Formula, Space group, Functional, Result, measured
Zr2RbN3, I4/mmm, GGA-PBE, volume 16.2 Å³/atom, -
SrAlO4B, P-6, HSE, calculated lowest direct bandgap 6.30 eV, -
Ni2YbP2, I4/mmm, r²SCAN, net spin moment 0.00 Bohr magnetons per atom, -
spinel Sn2GeN4, -, r²SCAN, net spin moment 0.00 Bohr magnetons per atom, -
NiSc2As, Pnma, r²SCAN, density 5.13 g cm⁻³; decomposition energy ΔE_d (compound minus competing phases) 80 meV per atom; E_coh 4.84 eV per atom; DOS(E_F) 0.72 per eV per atom, -
Li3NbO4 (lithium orthoniobate), Pmn21, DD-r²SCANH with spin-orbit coupling, calculated bandgap 8.96 eV, -
UMnF6, Fm-3m, r²SCAN+U, density 4.27 g cm⁻³, -
PaAgSe3, Cmcm, r²SCAN+rVV10, formation energy from the elements -1.10 eV per atom, -
BiNaO2, Pm, HSE, calculated lowest direct bandgap 0.64 eV, -
ScAu3Cl6, C2/m, r²SCAN+D4, density 5.79 g cm⁻³; decomposition energy ΔE_d (compound minus competing phases) 52 meV per atom, -
Cu3BS3, R3c, HSE, calculated lowest direct bandgap 2.17 eV; density 4.11 g cm⁻³; decomposition energy ΔE_d (compound minus competing phases) 47 meV per atom, -
NiAs-type nickel(II) sulfide, -, r²SCAN, formation energy from the elements -0.49 eV per atom, "formation enthalpy -92.8 kJ/mol (NiAs type, 298 K)"
scheelite-type zirconium germanate, -, r²SCAN, density 6.02 g cm⁻³; decomposition energy ΔE_d (compound minus competing phases) -15 meV per atom; E_coh 6.29 eV per atom, -
layered hexagonal MoMgN2, -, GGA-PBE, density 6.28 g cm⁻³; E_coh 5.47 eV per atom, -
Pd4FeLa, Cmmm, GGA-PBE, maximum atomic magnetic moment μ_max 3.11 Bohr magnetons; J_s 0.38 T; magnitude of the spin polarization at the Fermi level 52 %; magnetic energy difference ΔE = E_other − E_FM (lowest-energy other order) 36 meV per magnetic atom, -
Na5CuO2S, P4/mmm, GGA-PBE, calculated bandgap 1.50 eV, -